First-principles data

Within RPBE, near-interface trivalent silicon (two N back bonds, one O back bond), Si₂N₂O on Si(001) (3.5 Å into the amorphous Si2N2O from interface 1, total charge 0, reaction: Si-H + HF → Si-F + H2) (remark: one path at one site in one model; the products have a lower arrangement; not checked against measurements) is found to have a reverse reaction barrier of 1.68 eV and a reaction energy, ΔE of -0.34 eV.
Within r²SCAN, N on As's site next to a vacancy of Ga in zinc-blende GaAs [F-43m] (charge -3, atom: N with 3 Ga at 1.92 Å, part of the defect) is found to have a net Bader charge on N in the ground state of -1.34 e.
Within DD-PBE0 on HSE06 geometries, the As–vacancy pair in diamond cubic silicon (charge 0, spin 1/2, about Cs symmetry, nucleus: Si with 3 Si at 2.34 Å, with the most spin) (remark: the isotropic part lacks core polarization) is found to have a Si-29 contact hyperfine constant of -275 MHz and a b(²⁹Si) (A∥ = a + 2b) of -52.2 MHz.
Within LAK on r²SCAN geometries, a Zn atom (bonded to 4 O at 1.90 to 2.10 Å) in amorphous GaZnO_x (Ga/Zn = 5/1) (melt-quench model no. 1, without defects) (remark: such values missed their lab check; a learned potential made the glass) is found to have a QCC C_Q for Zn-67 of 27.4 MHz.